First-principles data

Hf2S3Te (C2/m), 2D sheet, 1 layer / rev-vdW-DF2 (remark: doubtful) / E_vac − E_CBM 5.19 eV
YSc6GaN8 (Pmm2) / HISS / theoretical max. energy gap near EF 1.779 eV / theoretical energy gap between occupied and unoccupied states 1.779 eV
CuBaBSe3 (C2/m), (100) surface plane, 10.3 Å film / HSE12s+SOC (remark: doubtful: the cells may differ in a second way, such as a distortion that only some of them made, so their differences needn't come from the stated change) / E_vac − E_CBM 2.60 eV
hexagonal perovskite Ru2CaBa3O9, point defect Bi_Ru, 1 in 4 / DFT-PBEsol (remark: not the ground state) / substitution energy E_sub 1.03 eV
Sb5As3Se12 (Pm) / SOGGA / conduction-band effective mass 0.30 m_e
Al3Co3Ru3Zr2Hf (Imm2) / r2SCAN+rVV10 / ΔHf -0.64 eV per atom
HfPtPd2 (Cmcm), (001) surface, 4.6 Å film / DFT-HSE06 / theoretical bandgap 0.00 eV
TaZrC2 (Pmmn) / optB88-vdW / average DOS within approximately ±0.2 eV of the Fermi level 0.280 states/eV per atom
NiPtPdTe6 (P312) / BEEF-vdW / V/N 25.7 Å^3/atom
Zn2Cd5Te7 (R3m), neutral point defect Te_Cd (site 1 of 5), 42-atom cell, from the pure elements / DFT-PBEsol / E_form 2.21 eV
OsCoAcO6 (P312), neutral point defect V_O, 27-atom cell / DFT-PBEsol / average DOS within approximately ±0.4 eV of the Fermi level 0.555 states/eV per atom / spin polarisation in the vicinity of the Fermi level 17.78 % / net spin magnetic moment per cell 3.783 μB / largest local magnetic moment (spin contribution) 0.939 μB
In4ZnBa (Cmcm), (110) surface plane, 9.0 Å film / DFT-HSE06 / theoretical bandgap 0.00 eV
Mg2Y3Au2AgIn (Amm2) / DFT-r2SCAN / average DOS within approximately ±0.2 eV of the Fermi level 0.658 states/eV per atom
Ti8CN3 (P-4m2), neutral Ti vacancy (site 1 of 4), 24-atom cell, from the pure elements / mBEEF (remark: doubtful: it includes the strain energy of another functional's geometry) / E_form 3.66 eV
Zn2Hg2SeTe3 (P3m1), (11-20) surface plane, 4.4 Å film / WC / E_vac − E_CBM 3.35 eV
AlZnFe2 (P4/mmm) / DFT-PBEsol / average DOS within approximately ±0.4 eV of the Fermi level 0.741 states/eV per atom / spin polarisation in the vicinity of the Fermi level -56.12 % / largest local magnetic moment (spin contribution) 2.081 μB